Computed values

Task: estimate the r2SCAN result for V_O near the Al2O3/4H-SiC(0001) interface (0.8 Å into the amorphous Al2O3 from interface 1, the Si face, (0001), of 4H-SiC against Al2O3, at a site bonded to 1 Al + 1 Si) (remark: one site in one model; a metastable level in HSE06; includes a wider rearrangement of the stack; the same calculation in HSE06 missed its lab check).
Answer: (+1/0) charge transition level above the VBM of 4H-SiC 0.68 eV